Simulation summary

According to rev-vdW-DF2, atomic hydrogen adsorbed on the Mo(110) surface at a cyclopentadienyl precoverage of 2.3 nm⁻² (in-plane cell area 1.75 nm²) has a Bader charge on the adsorbate (net) of -0.47 e, a ΔΦ (after minus before adsorption) of 0.05 eV and an ω_max of the adsorbate (harmonic) of 1192 cm-1. According to RPBE//rev-vdW-DF2, the reaction SiClOC(CH3)(CHC(CH3)(O))* → SiOC(CH3)(CHC(CH3)(O))* + Cl* on Si-terminated CoSi2(111) (remark: not checked against measurements) has a ΔE of reaction with adsorbates at infinite separation of -0.12 eV. According to HSE06 on r²SCAN geometries, an O atom (neighbours In at 2.04 Å (which has 4 O), In at 2.07 Å (5 O), In at 2.15 Å (5 O); 2.58 Å from the defect) at an O vacancy holding one H (charge +1; as H on metal; the missing O was bonded to 3 In; nearest metals In at 2.0 Å, In at 2.3 Å, In at 2.4 Å, In at 3.1 Å and In at 3.6 Å) in amorphous In-Ga-Zn oxide (In:Ga:Zn = 10:1:1) (remark: such values missed their lab check; a learned potential made the glass) has a ¹⁷O QCC (C_Q) of 5.54 MHz and an EFG asymmetry parameter η of 0.34. According to r²SCAN+rVV10, ZrO2 in the polar orthorhombic Pca2_1 structure with Y replacing 6.25% of the cations and O vacancies on 1.56% (compensating) and 1.56% (uncompensated) of the O sites (zero stress, single Zr30Y2O62 SQS, homogeneous polarization switching via Pbcm, O ions crossing the cation planes) (remark: not checked against measurements) has a polarization reversal barrier of 129.4 meV per formula unit, a ΔE between final and initial polarization states, E_final − E_initial, with dopants kept on their original sites of 10.9 meV per formula unit and a Ps = ΔP/2 along the c axis of 66.8 μC/cm2. According to r2SCAN meta-GGA, C_N–C_Si in beta-Si3N4 (charge 0, Cs symmetry, local vibrational mode: the highest of 3, in a phonon gap) (remark: its lab check passed, but had no case like this; may lie within the host's longitudinal optical band) has a Δω_harm (¹²C→¹³C at both defect C atoms) of -3.1 cm-1 and a harmonic ¹⁴N → ¹⁵N isotope shift for an N atom 1.55 Å from the defect C atom of -3.2 cm-1. According to ωB97M-V//ωB97X-D3(BJ), gaseous LaH(NH2) (name: amidohydridolanthanum) (remark: not checked against measurements) has an adiabatic electron affinity (AEA) of 0.70 eV. According to optB88-vdW//rev-vdW-DF2, chd adsorbed on Si-terminated Mo3Si(110) (chd: 1,3-cyclohexadiene) (remark: the same calculation in rev-vdW-DF2 missed its lab check on binding energies) has a ΔG of adsorption at 200 °C and a pressure of 10 Pa, harmonic adsorbate model of -0.01 eV, a ΔG of adsorption at 300 °C and a pressure of 10 Pa, harmonic adsorbate model of 0.28 eV and a ΔG of adsorption at 400 °C and a pressure of 10 Pa, harmonic adsorbate model of 0.57 eV. According to PBE0-D3(BJ)/SMD//B3LYP-D4, the aqueous cleavage of the Si-O bond of SiF3-OAs(OH)2 (a cluster model of arsenic-doped oxide) by water (helped by H3PO4) (1 M etchant, 3 more waters treated explicitly, associative channel) (remark: this method missed its lab check; the change with temperature is unreliable) has a decadic logarithm of the Eyring–Polanyi rate per bond in s⁻¹ at 80 °C with etchant at 1 mol dm⁻³ of 6.7 and a decadic logarithm of the Eyring–Polanyi rate per bond in s⁻¹ at 160 °C with etchant at 1 mol dm⁻³ of 5.6. According to r²SCAN-D4//ωB97X-D3(BJ), the gas-phase reaction Al(CH3)3 + B(OH)(OSiH3)2 → Al(OB(OSiH3)2)(CH3)2 + CH4 (second reactant: a molecular model of boron's hydroxyl; surface modeled: silica) (remark: not checked against measurements; the new group bends back onto the metal, which a surface may not allow) has an enthalpy of reaction at 298 K of -167.2 kJ/mol. At the a collision-limit estimate on CCSD(T)//PBE0-D3(BJ) level, the gas-phase reaction ZnH(NMe2) → Zn(NMe2) + H (remark: not checked against measurements) shows an upper bound on log10(k∞/s⁻¹) at 200 °C of -21.7, an upper bound on log10(k∞/s⁻¹) at 300 °C of -15.0 and an upper bound on log10(k∞/s⁻¹) at 400 °C of -10.2. According to HSE06 hybrid DFT, interstitial Ta in Pb2ZrTiO6 (R3m) (remark: a lower state may be missing; the guest may have taken a host atom's site; an unsure finite-size correction; this method missed its lab check on levels) has a no-phonon line energy for hole trapping by the defect in charge state +4 of 2.39 eV, a Franck–Condon shift for hole capture at charge +4 of 0.60 eV, a mean phonon energy Eph for capture of a hole by the +4 charge state of 58 meV, a Huang–Rhys factor S (lower bound, hole capture, q = +4) of 10.3, a classical hole capture barrier from the configuration coordinate diagram (initial charge +4) of 1.33 eV and a photoluminescence peak energy for radiative recombination of a valence-band hole with the defect in charge state +4 of 1.79 eV. According to ωB97M-V//r²SCAN+rVV10, the reaction SiMe3(NMe2) → SiMe3* + NMe2* (SiMe3(NMe2) = (dimethylamino)trimethylsilane) on clean a-HfO2 surface (A = 1.19 nm² per cell) (remark: not checked against measurements; one patch of a glass that a learned potential made) has a reaction energy to the adsorbed products relative to the separated reactants (annealed surface) of -2.77 eV. According to PBE0-D3(BJ)//ωB97X-D3(BJ), gaseous ReI5⁺ (quartet, rearranged, cation of: rhenium pentaiodide) (remark: the doublet is spin-contaminated, so the true gap may differ much; a ground state's spin is unsure) has a ΔEel(quartet → doublet) of 0.00 eV. At the r2SCAN meta-GGA level, a Zn atom (bonded to 4 O; 3.15 Å from the defect) at interstitial H (charge -1; as H on metal; nearest metals Zn at 1.6 Å, Zn at 1.7 Å, Zn at 2.5 Å, Zn at 2.9 Å and Zn at 3.1 Å) in low-density amorphous InGaZnO4 (5.53 g/cm³) (remark: not checked against measurements; a learned potential made the glass; usually not the lowest form at this charge; includes a lasting rearrangement of the glass; without the cell's charged background, about 0.2 eV higher per unit of positive charge; with the core hole its sign may differ) shows an initial-state Zn 1s core-level shift (CLS) from the mean Zn binding energy in the defect-free film of -0.27 eV and a Zn 1s BE shift (initial state only, same atom, defective minus pristine) of -0.28 eV. At the HSE06 hybrid DFT level, the point defect B_Be in wurtzite BeO (net charge -1, off-centre B in the optimised geometry) shows a B–O distance (4th nearest O among the neighbors of B and of its original site) of 2.66 Å and a k_stretch(B–O) for the 4th closest O to B among those adjacent to it or to its initial site of -1.0 eV/Å². At the r²SCAN+rVV10//rev-vdW-DF2 level, a (10-11) slab of Ti5Si3 (P63/mcm) (outer planes as cut: Ti2/Si/Ti/TiSi at depths of 0.0/0.6/0.7/1.0 Å) (remark: not checked against measurements) shows an E_surf (at mid-range chemical potentials) of 2.46 J/m².